Q: What does harmonic transition-state theory on rev-vdW-DF2 give for the reaction SiH3N(CH3)2* → N(CH3)2* + SiH3* on Ru/Si-terminated CsCl-type RuSi(110) precovered with 12.3 F per nm² (slab cell with a surface area of 0.97 nm²) (remark: this method missed its lab check on clean surfaces' barriers; the surface itself rearranges; the layer rearranges into a lower form than its reference; an adsorbed state may be short-lived; it may split as it lands; the layer has a lower arrangement that the search missed; counts from the reactant's rearranged layer; the top may be too high, as its layer is in a higher form than the reactant's; may include a further rebuilding of the surface; only an estimate, as no saddle converged; may be too fast, as any rise to the separated fragments isn't counted)?
A: The base-10 logarithm of the forward reaction rate constant in s⁻¹ at 200 °C is -53.2, the base-10 logarithm of the forward reaction rate constant in s⁻¹ at 300 °C is -41.9 and the base-10 logarithm of the forward reaction rate constant in s⁻¹ at 400 °C is -33.9.

Q: What does harmonic transition-state theory on rev-vdW-DF2 give for the reaction Ir(CH2CHCHCH)(Cp)* → Ir(Cp)* + CH2CHCHCH* on Ir(100) (remark: this method missed its lab check on barriers)?
A: The base-10 logarithm of the forward reaction rate constant in s⁻¹ at 200 °C is 9.0, the base-10 logarithm of the forward reaction rate constant in s⁻¹ at 300 °C is 9.7, the base-10 logarithm of the forward reaction rate constant in s⁻¹ at 400 °C is 10.2 and the lg(k$_{rev}$/s⁻¹) at 300 °C, site-normalised, unit coverages is 2.3.

Q: What does harmonic transition-state theory on rev-vdW-DF2 give for the reaction SiFI3* → SiI3* + F* on Si-terminated ZrSi2(021) (axes c < a < b) (remark: this method missed its lab check on barriers; the path may rise further; only an estimate, as no saddle converged; further bonds break past the saddle)?
A: The base-10 logarithm of the forward reaction rate constant in s⁻¹ at 200 °C is 11.9, the base-10 logarithm of the forward reaction rate constant in s⁻¹ at 300 °C is 12.0, the base-10 logarithm of the forward reaction rate constant in s⁻¹ at 400 °C is 12.0, the lg(k$_{rev}$/s⁻¹) at 300 °C, site-normalised, unit coverages is 2.7 and the reactive sticking coefficient at 300 °C (log10) is 0.0.

Q: What does harmonic transition-state theory on r2SCAN+rVV10//rev-vdW-DF2 give for the reaction SiHCl3* → SiHCl2* + Cl* on Si-terminated C54-TiSi2(111) precovered with 4.4 CH3CH(CH3)O per nm² (1.36 nm² cell) (remark: the same calculation in rev-vdW-DF2 missed its lab check on clean surfaces' barriers; the surface itself rearranges; the layer rearranges into a lower form than its reference; the layer has a lower arrangement that the search missed; counts from the reactant's rearranged layer; the search may have missed a lower arrangement of the layer; the barrier may be too low, as DFT didn't follow the whole path; a lower path may have been missed)?
A: The base-10 logarithm of the forward reaction rate constant in s⁻¹ at 200 °C is -6.6, the base-10 logarithm of the forward reaction rate constant in s⁻¹ at 300 °C is -3.2 and the base-10 logarithm of the forward reaction rate constant in s⁻¹ at 400 °C is -0.8.

Q: What does harmonic transition-state theory on rev-vdW-DF2 give for the reaction Ti(CH3)Cl3* + AlCl3* → Ti(CH3)Cl2* + AlCl4* on the Al-terminated Al3Ti(110) surface (remark: this method missed its lab check on barriers; further bonds break past the saddle)?
A: The log₁₀(k$_1$/s⁻¹), forward step, per site with θ = 1 for each adsorbed reactant, T = 200 °C is 4.0, the log₁₀(k$_1$/s⁻¹), forward step, per site with θ = 1 for each adsorbed reactant, T = 300 °C is 5.6, the log₁₀(k$_1$/s⁻¹), forward step, per site with θ = 1 for each adsorbed reactant, T = 400 °C is 6.6 and the lg(k$_{rev}$/s⁻¹) at 300 °C, site-normalised, unit coverages is 11.4.

Task: estimate the harmonic transition-state theory on optB88-vdW//rev-vdW-DF2 result for the elementary step CH$_3$C(CH$_2$)O* + * → CH$_2$C(CH$_2$)O* + H* on Pt(111) (remark: the same calculation in rev-vdW-DF2 missed its lab check on barriers).
Answer: base-10 logarithm of the forward reaction rate constant in s⁻¹ at 200 °C 4.5, base-10 logarithm of the forward reaction rate constant in s⁻¹ at 300 °C 5.9, base-10 logarithm of the forward reaction rate constant in s⁻¹ at 400 °C 6.8 and lg(k$_{rev}$/s⁻¹) at 300 °C, site-normalised, unit coverages 4.8

Task: estimate the harmonic transition-state theory on optB88-vdW//rev-vdW-DF2 result for the reaction HfH(cyclo[CCHCHCHCH])Cl* → HfHCl* + cyclo[CCHCHCHCH]* on Hf/N-terminated HfN(100) (remark: the same calculation in rev-vdW-DF2 missed its lab check on barriers; DFT didn't follow the whole path).
Answer: base-10 logarithm of the forward reaction rate constant in s⁻¹ at 200 °C -7.7, base-10 logarithm of the forward reaction rate constant in s⁻¹ at 300 °C -4.1, base-10 logarithm of the forward reaction rate constant in s⁻¹ at 400 °C -1.5 and lg(k$_{rev}$/s⁻¹) at 300 °C, site-normalised, unit coverages 7.6

Q: What does harmonic transition-state theory on rev-vdW-DF2 give for SiI$_3$N(CH$_3$)$_2$* dissociation to SiI$_2$N(CH$_3$)$_2$* and I* on Mo/Si-terminated t-MoSi$_2$(110) (remark: this method missed its lab check on barriers; only an estimate, as no saddle converged; further bonds break past the saddle)?
A: The base-10 logarithm of the forward reaction rate constant in s⁻¹ at 200 °C is 10.9, the base-10 logarithm of the forward reaction rate constant in s⁻¹ at 300 °C is 11.1, the base-10 logarithm of the forward reaction rate constant in s⁻¹ at 400 °C is 11.3 and the reactive sticking coefficient at 300 °C (log10) is 0.0.

Q: What does harmonic transition-state theory on rev-vdW-DF2 give for the dissociation of adsorbed CH$_3$CH$_2$I into adsorbed CH$_2$CH$_2$I and H on Mo(110) with 2.3 preadsorbed Cp ligands per nm² (slab cell with a surface area of 1.75 nm²) (remark: this method missed its lab check on clean surfaces' barriers; the saddle is mainly another motion than the bond's breaking; further bonds break past the saddle)?
A: The base-10 logarithm of the forward reaction rate constant in s⁻¹ at 200 °C is 11.9, the base-10 logarithm of the forward reaction rate constant in s⁻¹ at 300 °C is 12.0 and the base-10 logarithm of the forward reaction rate constant in s⁻¹ at 400 °C is 12.1.

Task: estimate the harmonic transition-state theory on RPBE//rev-vdW-DF2 result for the reaction CH3CH2OH* → CH3CHOH* + H* on Ru(0001) precovered with 1.3 hfac per nm² (1.59 nm² cell, hfac: hexafluoroacetylacetonate).
Answer: base-10 logarithm of the forward reaction rate constant in s⁻¹ at 200 °C 2.9, base-10 logarithm of the forward reaction rate constant in s⁻¹ at 300 °C 4.6, base-10 logarithm of the forward reaction rate constant in s⁻¹ at 400 °C 5.8 and lg(k$_{rev}$/s⁻¹) at 300 °C, site-normalised, unit coverages 7.0

Task: estimate the harmonic transition-state theory on r2SCAN+rVV10//rev-vdW-DF2 result for Ta(CH$_3$)(NH$_2$)Cl$_2$* + CH$_3$* formation from Ta(CH$_3$)$_2$(NH$_2$)Cl$_2$* on the (10-11) plane of ε-TaN with a terminating N layer (remark: the same calculation in rev-vdW-DF2 missed its lab check on barriers; a bond is so stretched that an adsorbate may be little more than its pieces).
Answer: base-10 logarithm of the forward reaction rate constant in s⁻¹ at 200 °C 10.6, base-10 logarithm of the forward reaction rate constant in s⁻¹ at 300 °C 11.1 and base-10 logarithm of the forward reaction rate constant in s⁻¹ at 400 °C 11.4

Task: estimate the harmonic transition-state theory on optB88-vdW//rev-vdW-DF2 result for the reaction Al(N(CH3)2)2(iPr-amd)* → Al(N(CH3)2)2* + iPr-amd* on Al-terminated Ni2Al3(10-11) (iPr-amd: N,N'-diisopropylacetamidinate) (remark: the same calculation in rev-vdW-DF2 missed its lab check on barriers).
Answer: base-10 logarithm of the forward reaction rate constant in s⁻¹ at 200 °C -0.1, base-10 logarithm of the forward reaction rate constant in s⁻¹ at 300 °C 2.2, base-10 logarithm of the forward reaction rate constant in s⁻¹ at 400 °C 3.8, lg(k$_{rev}$/s⁻¹) at 300 °C, site-normalised, unit coverages -5.0 and reactive sticking coefficient at 300 °C (log10) 0.0